Formula; Space group; Case; Theory; Remark; Transverse orbital magnetoresistance Δρ/ρ (averaged over three axes, with field times mean free path at 100 T nm) [%]; Transverse orbital magnetoresistance Δρ/ρ (averaged over three axes, with field times mean free path at 1000 T nm) [%]; Longitudinal orbital magnetoresistance Δρ/ρ (averaged over three axes, with field times mean free path at 100 T nm) [%]; Longitudinal orbital magnetoresistance Δρ/ρ (averaged over three axes, with field times mean free path at 1000 T nm) [%]
RbIn4; I4/mmm; structure optimized with r2SCAN; r2SCAN + spin-orbit coupling + Boltzmann transport with a constant mean free path; not checked against measurements; 3.2; 84; 1.2; 19
BaSb3; C2/m; r2SCAN-relaxed structure, c < b < a; r2SCAN + Boltzmann transport with a constant mean free path; "not checked against measurements; without dispersion, so weakly bound layers or chains may lie too far apart"; 2.9; 100; 1.1; 14
Lu3Cu4Ge4; Immm; relaxed using the r2SCAN functional, a the shortest axis and c the longest; r2SCAN + spin-orbit coupling + Boltzmann transport with a constant mean free path; not checked against measurements; 1.5; 37; 0.47; 8.3
HfWSi; Pnma; geometry optimized at the r²SCAN level, axis convention b < a < c; r2SCAN + spin-orbit coupling + Boltzmann transport with a constant mean free path; not checked against measurements; 3.2; 83; 0.97; 20